The reaction O-H* + Mo(cht)(CO)3 → O-Mo(CO)3(cht·H)* (Mo(cht)(CO)3 = tricarbonyl(cycloheptatriene)molybdenum) at a full inhibitor layer of bis(dimethylamino)dimethylsilane (bound by SiMe2(NMe2)2 + H* → SiC4H12N* + C2H7N; 2.1 per nm²), less one molecule per cell, on a-SiO2 with an OH site density of 4.1 sites/nm² (surface cell area 1.45 nm²) was studied in optB88-vdW//r²SCAN+rVV10 (remark: not checked against measurements; a lower path may exist; one patch of a glass that a learned potential made; the reference layer relaxed to a lower form; the slab has a lower form), where its ETS − E(separated reactants) equals 0.48 eV, its barrier height measured from the adsorbed state equals 1.51 eV and its transition-state energy difference between the inhibited and uninhibited surfaces (inhibited − uninhibited, each at its best site) equals 0.73 eV.